Calculated properties

Task: estimate the GGA-PBEsol result for LaAu7Zn5 (space group C2, monoclinic).
Answer: DOS within ~0.4 eV of EF 0.350 states/eV per atom

Q: What does GGA-PBEsol give for the (11-20) surface of DyCd2 (space group P6/mmm) (7.4 Å film)?
A: The WF is 3.81 eV.